Computed values

When a freestanding (100)-oriented nonpolar Pbcn ZrO$_2$ thin film with a thickness of 6 cation layers (indexed on a 5.0 × 5.6 × 5.2 Å cell, in-plane lattice relaxed, with areas as cut, bare) is calculated with r2SCAN+rVV10 (remark: not checked against measurements; the Pbcn crystal isn't quite a minimum; the film left that phase as it relaxed, and what it became depends on the search), the ⟨d$_M$–O⟩ for surface μ_2-O is 1.98 Å, the average Bader charge on surface O atoms bonded to 2 cations is -1.21 e, the ⟨d$_M$–O⟩ for surface μ_4-O is 2.25 Å and the average Bader charge on surface O atoms bonded to 4 cations is -1.39 e.